AgC3O4N (Pbca) by r2SCAN => linear pressure coefficient of Eg -84.7 meV/GPa, calculated hydrostatic deformation potential of the gap (dE_g/dlnV) 2.53 eV, calculated slope of the minimum direct gap vs. ln(V/V0) 2.53 eV, bulk modulus (K) 29.9 GPa
Ta4CS5 (C2/m) by r2SCAN => formation enthalpy -1.1 eV per atom
Cu2GdPrO2S2 (P4mm) by r2SCAN shifted to the HSE06 gap (remark: 4f levels left out) => direct absorption onset at α = 1 μm⁻¹ 2.85 eV, calculated absorption onset energy minus bandgap 0.06 eV, direct absorption onset at α = 10 μm⁻¹ 3.48 eV, coefficient of direct absorption for 589 nm light 0.00 per μm, ideal solar cell efficiency η (thickness L = 0.5 μm, direct absorption) 6.1 %
Cu3SeS2 (Cmcm) by r2SCAN => interband ε2 at 3 eV 4.6, interband ε2 at 5 eV 8.1